Simulation summary

Formula & Case & Method & Intrinsic atomic orbital charge on the central Mo [e] & Intrinsic atomic orbital charge on the leaving O [e] \\
\hline
TS3 structure on the aqueous-phase pathway for Mo–O scission of MoO2(OH)-OMoO2OH (a molecular model of MoO3) by the HF2⁻ anion & 6 further explicit waters, etchant at 1 mol/L, a path on which the metal first binds the new group; at this point: Mo-O breaks & ωB97M-V/SMD//B3LYP-D4 & 2.00 & -0.74 \\